DFT results

Crystal; Space group; Method; Isotropic shear modulus μ (Hill approximation) [GPa]; E_VRH [GPa]; C11 [GPa]; C12 [GPa]; C13 [GPa]; C33 [GPa]
tetragonal MgZnTe₂; P4̄m2, #115; PET-OMAD-S (machine-learned potential); 16.07; 42.65; 66.82; 20.68; 34.53; 57.08